double perovskite Cs₂NaFeCl₆ by r2SCAN+U+rVV10 => magnetic moment per atom 0.00 Bohr magnetons per atom
KZn₂PuCl₈ (space group R3̄) by r2SCAN+rVV10 => magnetic moment per atom 0.42 Bohr magnetons per atom